First-principles data

Q: What does PET-OMat-S (machine-learned potential) give for a sheet of WMoS2Se2?
A: The lowest optical phonon at the zone centre (negative if imaginary) is 112.9 cm⁻¹.

Q: What does PBEsol give for Cs2Ag2SiGeO6 in C2?
A: The lowest optical phonon at the zone centre (negative if imaginary) is 30.00 cm⁻¹.